DFT results

Compound & Space group & Functional & Result & experimental value \\
\hline
AlBNP & Cm & TPSS & electronic density of states near the Fermi level (within about 0.2 eV) 0.075 states/eV per atom & - \\
anatase (titanium(IV) oxide) & - & GGA-PBE & harmonic mean of the directional hole effective masses 1.445 m₀ & hole mass = 0.8 m_e (anatase, 298 K) \\